Calculated properties

α-cristobalite SiO2(101) with a single-silanol density of 4.9 nm⁻², band of the symmetric C-H stretch of CH3 bonded to In (2 modes per cell) at the reacting site after the step O-SiMe3* + InMe3 → O-InMe2* + SiMe4 (earlier: SiMe3(NMe2) binds at O-H and loses NMe2 as HNMe2), slab model with a cell area of 1.6 nm²; rev-vdW-DF2 (remark: the product may have lower forms); mean length of the stretching bonds 1.099 Å
W in Pm-3n, Zn migration by the interstitial mechanism; RPBE on r2SCAN geometries (remark: not checked against measurements); solution energy at the highest saddle (against bulk Zn) 6.95 eV
amorphous Ga-Zn-O with Ga:Zn = 1:2, O atom (neighbours Ga at 1.82 Å (which has 4 O), Ga at 1.82 Å (4 O), Zn at 1.93 Å (4 O)), pristine, quenched model 6, 1 eV broadening, energies calibrated against the measured ZnO peak; r2SCAN with half a core hole (remark: such values missed their lab check; a learned potential made the glass); onset of the O K-edge absorption (where the cross-section reaches 0.25 Mb) 533.03 eV; centroid of the O K-edge absorption (over 528 to 548 eV) 539.57 eV; peak energy of the O K-edge absorption (1st of 3 peaks) 536.3 eV; peak energy of the O K-edge absorption (2nd of 3 peaks) 537.8 eV; peak energy of the O K-edge absorption (3rd of 3 peaks) 541.5 eV
amorphous In-Ga-O with In:Ga = 1:1, Ga atom (bonded to 4 O; 3.30 Å from the defect) at interstitial H (charge -1; as a hydroxyl; nearest metals In at 2.4 Å, Ga at 2.6 Å, In at 2.8 Å, Ga at 3.1 Å and Ga at 3.3 Å); HSE06 on r2SCAN geometries (remark: such values missed their lab check; a learned potential made the glass; metals trap two of the electrons, and in HSE06 such forms are almost never as stable as charge +1); quadrupole coupling C_Q of ⁷¹Ga 22.1 MHz
aqueous cleavage of the Si-H bond of SiH3-H by HF2⁻ with NH4⁺, 3 more waters included explicitly, 1 mol dm⁻³ etchant with its components already associated, proceeds associatively; LC-ωPBE-D3(BJ)/SMD//B3LYP-D4 (remark: this method missed its lab check; the change with temperature is unreliable); log10 of the Eyring rate per bond in s⁻¹ (80 °C, 1 mol/L of preassociated etchant) 0.8
Co in Fm-3m, S trapped at a vacancy, ferromagnetic, vacancies in equilibrium, under 1 bar each of H2S and H2, if no compound forms; PBEsol on rescaled RPBE geometries (remark: not checked against measurements; it has a very soft mode at the vacancy, so its vibrations are rough; beyond the dilute limit, so only a formal value); log10 of the solubility in S atoms per host atom (800 °C) -1.7
ZrO2 in P42/nmc, tetragonal structure, in tension along [110], other stresses relaxed; DFT-r2SCAN (remark: this method missed its lab check; in r2SCAN an instability sets in before the peak); ideal tensile strength (first peak of the true stress) 97.1 GPa; ratio of the ideal strength to the Young's modulus 0.226
Al4Sb3As in P-43m, Rh on Al's site, an ordered alloy; r2SCAN+rVV10; Bader charge of the Rh atom (defect charge +1) -0.30 e
α-quartz germanium oxide in No. 152, interstitial arsenic diffusion, path: the lowest for long-range travel, charge -1; DFT-r2SCAN (remark: a rival form or path lies close; not checked against measurements); migration volume (positive if pressure raises the barrier) 8.9 Å³; slope of the migration barrier with tensile biaxial strain in the (001) plane -51 meV/%; slope of the migration barrier with tensile strain under uniaxial stress along [100] (minimum over orientations) -74 meV/%; slope of the migration barrier with tensile strain under uniaxial stress along [100] (maximum over orientations) 20 meV/%
amorphous In-Ga-O with In:Ga = 1:5, O atom (neighbours Ga at 1.78 Å (which has 5 O), Ga at 1.78 Å (4 O); 3.88 Å from the defect) at an O vacancy (charge 0; the missing O was bonded to 2 In and 2 Ga; nearest metals Ga at 1.0 Å, Ga at 2.2 Å, In at 2.2 Å, In at 2.8 Å and Ga at 3.2 Å), spectral broadening 1 eV, measured ZnO peak used as the energy calibration standard; LAK with a full core hole on r2SCAN geometries (remark: such values missed their lab check; a learned potential made the glass); onset of the O K-edge absorption (where the cross-section reaches 0.25 Mb) 531.67 eV; centroid of the O K-edge absorption (over 528 to 548 eV) 538.45 eV; peak energy of the O K-edge absorption (1st of 3 peaks) 533.4 eV; peak energy of the O K-edge absorption (2nd of 3 peaks) 537.7 eV; peak energy of the O K-edge absorption (3rd of 3 peaks) 543.1 eV
HfO2(-111) (monoclinic, clean surface), Si atom (in C4H12NSi; bonded to 2 H and N, and to O of the surface) of the adsorbed product of the step SiH2(NEt2)2 → SiH2(NEt2)* + NEt2*, coverage 0.76 × 10¹⁴ cm⁻²; PBEsol ΔSCF on r2SCAN+rVV10 geometries (remark: its lab check passed, but had no case like this; the product may have lower forms); core-level Si 2p3/2 binding energy (from the vacuum level of the adsorbate-free surface, calibrated to one measured line) 106.76 eV
OsAl in Pm-3m, dissolved Zn, rich limits set by the pure elements or spontaneous vacancies, ignoring other compounds; PBEsol on r2SCAN geometries (remark: the same calculation in r2SCAN missed its lab check; this route is in doubt); equilibrium activation energy of diffusion by Os vacancies, from its most stable site (Os-rich) 4.27 eV; equilibrium activation energy of diffusion by Al vacancies, from its most stable site (Os-rich) 6.59 eV; equilibrium activation energy of diffusion by Os vacancies, from its most stable site (Al-rich) 3.56 eV; equilibrium activation energy of diffusion by Al vacancies, from its most stable site (Al-rich) 8.71 eV